First-principles data

Within r2SCAN, As2 Li2 Rh1 V1 (P-4m2) is found to have a net magnetization of 0.00 μB/atom.
SrPbV2O6 (I4mm) was studied in r²SCAN+U, where its net magnetization equals 0.00 μB/atom.
Hg1 Sn1 Sr2 (Fm-3m) was studied in r2SCAN, where its net magnetization equals 0.00 μB/atom.
AlPuO2(OH)4·2H2O (C2) was studied in r²SCAN+rVV10 (remark: the magnetic order is undecided), where its net magnetization equals 0.17 μB/atom.
Within r²SCAN+rVV10, C1 Cl1 Pa1 (P4/nmm) is found to have a net magnetization of 0.00 μB/atom.
Within r2SCAN, NaCo2Mn3O8 (C2/m) is found to have a net magnetization of 0.29 μB/atom.
Within r2SCAN, Ca2YbBe3Si3 (P-6m2) is found to have a net magnetization of 0.00 μB/atom.
Within r2SCAN, B1 Os2 Sc3 (Fd-3m) is found to have a net magnetization of 0.09 μB/atom.
Within r²SCAN+rVV10, F6 Li1 Na1 Pb2 (R3) is found to have a net magnetization of 0.00 μB/atom.
La2WH6 (Fm-3m) was studied in r²SCANh, where its net magnetization equals 0.00 μB/atom.
BiI3-type VBr3 was studied in r²SCAN+rVV10, where its net magnetization equals 0.00 μB/atom.
In2 Li1 O6 Sb1 (Pmn21) was studied in r2SCAN, where its net magnetization equals 0.00 μB/atom.